{"compound": "dissociation of adsorbed cyclo[C(CCH)CCHCHCH] into cyclo[C(CC)CCHCHCH]* and H* on Al/Ni-terminated NiAl(110)", "method": "harmonic transition-state theory on rev-vdW-DF2", "remark": "this method missed its lab check on barriers", "log10 of the forward rate constant in s⁻¹ (200 °C)": 3.5, "log10 of the forward rate constant in s⁻¹ (300 °C)": 5.2, "log10 of the forward rate constant in s⁻¹ (400 °C)": 6.4, "log10 of the backward rate constant in s⁻¹ (300 °C, per site at unit coverages)": 6.3}
{"compound": "the reaction CH2CCHCCH* → CH2CCHC* + CH* on Ni/Si-terminated NiSi(010) (axes b < a < c)", "method": "harmonic transition-state theory on RPBE//rev-vdW-DF2", "log10 of the forward rate constant in s⁻¹ (200 °C)": -3.3, "log10 of the forward rate constant in s⁻¹ (300 °C)": -0.3, "log10 of the forward rate constant in s⁻¹ (400 °C)": 1.8, "log10 of the backward rate constant in s⁻¹ (300 °C, per site at unit coverages)": 0.5, "log10 of the reaction probability per collision from the gas (300 °C)": 0.0}
{"compound": "the reaction SiCl2CH3* → SiClCH3* + Cl* on Cu(111)", "method": "harmonic transition-state theory on RPBE//rev-vdW-DF2", "log10 of the forward rate constant in s⁻¹ (200 °C)": 8.9, "log10 of the forward rate constant in s⁻¹ (300 °C)": 9.6, "log10 of the forward rate constant in s⁻¹ (400 °C)": 10.0, "log10 of the backward rate constant in s⁻¹ (300 °C, per site at unit coverages)": 10.4}
{"compound": "surface decomposition of Al(CH3)ClF* to Al(CH3)F* + Cl* on the Al termination of Al3Ta(110)", "method": "harmonic transition-state theory on optB88-vdW//rev-vdW-DF2", "remark": "the same calculation in rev-vdW-DF2 missed its lab check on barriers", "log10 of the forward rate constant in s⁻¹ (200 °C)": 6.5, "log10 of the forward rate constant in s⁻¹ (300 °C)": 7.5, "log10 of the forward rate constant in s⁻¹ (400 °C)": 8.3, "log10 of the backward rate constant in s⁻¹ (300 °C, per site at unit coverages)": 11.7, "log10 of the reaction probability per collision from the gas (300 °C)": 0.0}